PtTi14As7Te14 (#148) by r2SCAN → volume 22.8 Å³ per atom
(113)-oriented Ho3Ga5 surface (#63) by r2SCAN → surface energy 1.30 J/m²
NaRh5P3 (#62) by r2SCAN → net moment 0.00 μB per atom
zinc-blende BePo (F-43m) by r2SCAN+rVV10 → energy of formation -0.12 eV per atom